Calculated properties

a collision-limit estimate on CCSD(T)//PBE0-D3(BJ) gives the gas-phase reaction AlFCl2 → AlCl2 + F (remark: not checked against measurements) a log10 of an upper bound on the high-pressure rate constant in s⁻¹ (200 °C) of -53.9, a log10 of an upper bound on the high-pressure rate constant in s⁻¹ (300 °C) of -41.6 and a log10 of an upper bound on the high-pressure rate constant in s⁻¹ (400 °C) of -32.9.
a collision-limit estimate on ωB97M-V//PBE0-D3(BJ) gives the gas-phase reaction Co(CF3)(CO)4 → Co(CF3)(CO)3 + CO (remark: not checked against measurements; a ground state's spin is unsure) a log10 of an upper bound on the high-pressure rate constant in s⁻¹ (200 °C) of 6.2, a log10 of an upper bound on the high-pressure rate constant in s⁻¹ (300 °C) of 8.4 and a log10 of an upper bound on the high-pressure rate constant in s⁻¹ (400 °C) of 10.0.
a collision-limit estimate on CCSD(T)//PBE0-D3(BJ) predicts that the gas-phase reaction GaCl2(NH2) → GaCl(NH2) + Cl (remark: not checked against measurements) has a log10 of an upper bound on the high-pressure rate constant in s⁻¹ (200 °C) of -29.5, a log10 of an upper bound on the high-pressure rate constant in s⁻¹ (300 °C) of -21.3 and a log10 of an upper bound on the high-pressure rate constant in s⁻¹ (400 °C) of -15.6.
a collision-limit estimate on ωB97M-V//PBE0-D3(BJ) gives the gas-phase reaction RhBr2 → RhBr + Br (remark: not checked against measurements; unsure, as CCSD(T) disagrees; spin-orbit coupling is treated only roughly) a log10 of an upper bound on the high-pressure rate constant in s⁻¹ (200 °C) of -9.2, a log10 of an upper bound on the high-pressure rate constant in s⁻¹ (300 °C) of -4.7 and a log10 of an upper bound on the high-pressure rate constant in s⁻¹ (400 °C) of -1.6.
a collision-limit estimate on r2SCAN-D4//PBE0-D3(BJ) predicts that the gas-phase reaction BMe2(OH) → BMe2 + OH (remark: not checked against measurements) has a log10 of an upper bound on the high-pressure rate constant in s⁻¹ (200 °C) of -47.2, a log10 of an upper bound on the high-pressure rate constant in s⁻¹ (300 °C) of -35.6 and a log10 of an upper bound on the high-pressure rate constant in s⁻¹ (400 °C) of -27.5.
a collision-limit estimate on ωB97M(2)//PBE0-D3(BJ) gives the gas-phase reaction TaCl5(NH3) → TaCl5 + NH3 (remark: not checked against measurements) a log10 of an upper bound on the high-pressure rate constant in s⁻¹ (200 °C) of 4.8, a log10 of an upper bound on the high-pressure rate constant in s⁻¹ (300 °C) of 7.0 and a log10 of an upper bound on the high-pressure rate constant in s⁻¹ (400 °C) of 8.6.
a collision-limit estimate on ωB97M-V//PBE0-D3(BJ) gives the gas-phase reaction Hf(NMe2)3(OPh) → Hf(NMe2)3 + OPh (remark: not checked against measurements) a log10 of an upper bound on the high-pressure rate constant in s⁻¹ (200 °C) of -30.8, a log10 of an upper bound on the high-pressure rate constant in s⁻¹ (300 °C) of -22.0 and a log10 of an upper bound on the high-pressure rate constant in s⁻¹ (400 °C) of -15.9.
a collision-limit estimate on CCSD(T)//PBE0-D3(BJ) gives the gas-phase reaction BMe3 → BMe2 + Me (remark: not checked against measurements) a log10 of an upper bound on the high-pressure rate constant in s⁻¹ (200 °C) of -28.5, a log10 of an upper bound on the high-pressure rate constant in s⁻¹ (300 °C) of -20.2 and a log10 of an upper bound on the high-pressure rate constant in s⁻¹ (400 °C) of -14.4.